Calculated properties

rev-vdW-DF2 predicts that the band of the umbrella of SiH3 bonded to Si (one mode per cell) at the reacting site before the step Si2H5* → SiH* + SiH4(g) (at two bonded surface atoms (Si-Si2H5 and Si-H)) on (110)-oriented silicon with hydrogen surface termination outside the reaction site (lateral cell size 1.3 nm²) has a band position (harmonic approximation) of 841 cm-1.
r²SCAN+rVV10 gives a gain peak (mostly the O-H stretch of OH bonded to Si) in the infrared difference spectrum (after less before, reacting groups only, field normal to the surface, 20 cm-1 line width) of the step O-HfCl3* + NH3 → O-HfCl2(NH2)* + HCl (earlier: HfCl4 binds at O-H and loses Cl as HCl) on alpha-cristobalite SiO$_2$ (101) surface carrying 4.9 × 10¹⁴ single silanols/cm² (lateral cell size 1.6 nm²) (remark: such values missed their lab check in r2SCAN+rVV10; the product may have lower forms) a band position (harmonic approximation) of 3823 cm-1.
r²SCAN+rVV10 gives the band of the bend of OH bonded to two Al and Hf (mixed with the bend of OH bonded to two Al; the 2nd highest in wavenumber of 3 such; 2 modes per cell) at the reacting site after the step O-H* + Hf(OMe)4 → O-Hf(OMe)3* + MeOH on hydroxylated α-Al2O3(0001), with 15.3 bridging OH per nm² (1.4 nm² cell) (remark: such values missed their lab check in r2SCAN+rVV10; the product may have lower forms) an intensity-weighted centroid of the harmonic frequencies of 914 cm-1.
DFT (r2SCAN) gives the strontium-carbon pair (SrHf–CO) in monoclinic HfO$_2$ (charge +4, at a 3-fold site of O, C1 symmetry, local vibrational mode: the highest of 4, mainly a stretch of O-C) (remark: its lab check passed, but had no case like this) a harmonic wavenumber ν̃ of 1490 cm-1, an ω$_{harm}$ (¹²C → ¹³C at the defect's C) of 1447 cm-1 and an ω$_{harm}$ (¹⁶O→¹⁸O, one O at 1.28 Å from defect C) of 1477 cm-1.
rev-vdW-DF2 gives the band of the symmetric N-H stretch of weakly hydrogen-bonded NH2 bonded to Hf and Si (one mode per cell) at the reacting site after the step N-HfCl3* + NH3 → N-HfCl2(NH2)* + HCl (earlier: HfCl4 binds at N-H and loses Cl as HCl) on β-Si3N4(0001) with 6.0 NH2 and 6.0 NH per nm² (1.5 nm² cell) (remark: such values missed their lab check in r2SCAN+rVV10; the product may have lower forms) a band position (harmonic approximation) of 3379 cm-1.